Calculated properties

amorphous-phase InGaZnO4, O atom (bonded to 1 In and 3 Zn at 1.93 to 2.16 Å), defect-free, quenched sample 5 | r²SCAN (remark: such values missed their lab check; a learned potential made the glass) | C_Q (e²qQ/h) of ¹⁷O 1.62 MHz | quadrupolar asymmetry 0.88